First-principles data

compound, case, theory, remark, result
monoclinic hafnium oxide, "lithium interstitial complexed with an indium atom occupying a hafnium lattice site (Li_{i}–In_{Hf}), charge -1, spin 1/2, about C1 symmetry, nucleus: In with 7 O at 2.14 to 2.42 Å and 1 Li at 2.42 Å, part of the defect, 4.95 Å from the atom with the most spin", PBEsol on HSE06 geometries, this charge is never the stable one, ¹¹⁵In nuclear quadrupole coupling constant 85.8 MHz; spin-up minus spin-down electron count in the atom's Voronoi cell 0.001 electrons
pristine (0001) facet of α-phase Al2O3, "F atom (bonded to C; one of 2 alike) of intact adsorbed CF2, adsorbate coverage of 0.73 per nm²", PBEsol ΔSCF on r2SCAN+rVV10 geometries, "its lab check passed, but had no case like this; at best metastable, as a reacted form is lower; less sure, as electrons probably drifted into a level that the hole pulls down", "F 1s binding energy (referenced to the vacuum level of the adsorbate-free surface, calibrated to one measured line) 693.54 eV"
decomposition of surface-bound BH2F to surface-bound BHF and hydrogen adatom on Rh(100), -, RPBE//rev-vdW-DF2, not checked against measurements, "energy change of the surface reaction, each species adsorbed on its own -0.96 eV"
"NH2/NH-terminated β-Si3N4(0001) (6.0 NH2 nm⁻², 6.0 NH nm⁻²)", "band of the wag of NH2 bonded to Hf and Si (mixed with the twist of NH2 bonded to Hf and Si; the highest in wavenumber of 3 such; one mode per cell) at the reacting site before the step N-HfCl3* + N2H4 → N-HfCl2(NHNH2)* + HCl (earlier: HfCl4 binds at N-H and loses Cl as HCl), in-plane cell area of 1.5 nm²", rev-vdW-DF2, such values missed their lab check in r2SCAN+rVV10, harmonic vibrational wavenumber ν̃ 925 cm⁻¹
subsurface interstitial Si under the Nb(110) surface, "1.6 Si atoms/nm², most stable site 2.15 to 4.3 Å deep", BEEF-vdW on rescaled rev-vdW-DF2 geometries, "the same calculation in rev-vdW-DF2 missed its lab check on pure metals; metastable, as a structure with a displaced host atom lies lower", "absorption energy (Si taken from solid Si, negative if exothermic) 1.84 eV; energy relative to adsorbed Si 2.25 eV"
reaction Ru(CH2CHCHCH2)(PhEt)* + O* → Ru(PhEt)* + CH2CHCHCH2O* on Ru(10-15) precovered with 5.9 O per nm², "1.69 nm² cell, PhEt: ethylbenzene", harmonic transition-state theory on rev-vdW-DF2, "this method missed its lab check on clean surfaces' barriers; the layer rearranges into a higher form than its reference, and a lower one may exist; the search may have missed a lower arrangement of the layer; only an estimate, as no saddle converged; may be too fast, as any rise to the separated fragments isn't counted", "log10 of the site-normalized forward rate constant in s⁻¹ at unit coverages, 200 °C 7.5; log10 of the site-normalized forward rate constant in s⁻¹ at unit coverages, 300 °C 8.4; log10 of the site-normalized forward rate constant in s⁻¹ at unit coverages, 400 °C 9.1"
vacant O site near the junction of SiO2 with the (001) surface of Si, "5.9 Å into the amorphous SiO2 from interface 1, total charge 0, reaction: Si-Si + HCl → Si-Cl + H-Si", hybrid DFT (HSE06), one path at one site in one model; an end point may not be fully relaxed; may include a change elsewhere in the stack; not checked against measurements, "forward energy barrier 2.04 eV; activation energy for the reverse reaction, E_a,r 1.56 eV; reaction energy, ΔE 0.47 eV"
silicon-I, "substitutional platinum complexed with substitutional gallium (PtSi–GaSi), charge 0, spin 1/2, about Cs symmetry, nucleus: Ga with 3 Si at 2.39 to 2.41 Å and 1 Pt at 2.50 Å, part of the defect, 2.5 Å from the atom with the most spin", hybrid DFT (HSE06), -, spin-up minus spin-down electron count in the atom's Voronoi cell 0.016 electrons; site-projected net spin of s character (PAW sphere) -0.003 electrons; PAW-sphere p spin population of the atom 0.005 electrons; d-orbital spin population in the atom's PAW sphere 0.011 electrons
surface reaction SiH2I2(a) → SiH2I(a) + I(a) on the Si termination of tetragonal MoSi2(112) in the presence of 5.6 preadsorbed I atoms per nm², in-plane cell area 1.24 nm², optB88-vdW//rev-vdW-DF2, "the same calculation in rev-vdW-DF2 missed its lab check on clean surfaces' barriers; the barrier may be far too high, as the path may not begin at the reactant's lowest pose; the surface itself rearranges; the layer rearranges into a higher form than its reference, and a lower one may exist; the search may have missed a lower arrangement of the layer; it binds differently on the clean surface", "transition-state destabilisation relative to the clean surface, both energies referenced to the gas (positive = less stable) 1.23 eV"
fluorine-terminated m-ZrO2(-111) with a F surface density of 18.0 nm⁻², "reaction Zr(SCH3)4* → Zr vacancy + Zr(SCH3)4(g) at a top Zr atom (originally bonded to 6 F; already out on the surface, 6.4 Å from its lattice site), 1.33 nm² supercell with the surface rebuilt", r2SCAN+rVV10, "not checked against measurements; a state may be metastable; includes a rearrangement of the surface; the surface has many rebuilt forms, and lower ones may exist; the surface is metastable, as it has a lower form", E_des of the etch product 3.69 eV
SiO2-covered GaN(1-100), "Si atom (bonded to 2 O at 1.61 to 1.68 Å, 1 N at 1.80 Å and 1 Si at 2.48 Å; 1.4 Å from the defect's centre; 0.8 Å into the amorphous SiO2 from the interface) at an O vacancy (charge 0; 1.4 Å into the amorphous SiO2 from the interface) in a stack", HSE06 ΔSCF, atoms' shifts narrowly missed their lab check; one small model of the interface; the frozen core made Si's shifts 12% too large in test molecules, Si 2p binding energy shift relative to the average inside the defect-free amorphous SiO2 -1.29 eV
anatase (titanium dioxide), "nitrogen atom occupying an oxygen lattice site complexed with a nitrogen atom occupying an oxygen lattice site (NO–NO), charge -1, spin 1/2, about C1 symmetry, nucleus: O with 3 Ti at 1.93 to 1.99 Å, 2.76 Å from the atom with the most spin", r2SCAN on HSE06 geometries, this charge is never the stable one; in a test radical the isotropic part was over 25% off the all-electron value, isotropic hyperfine parameter a for ¹⁷O -10.7 MHz; ¹⁷O dipolar hyperfine coupling T (A∥ = a_iso + 2T) -5.63 MHz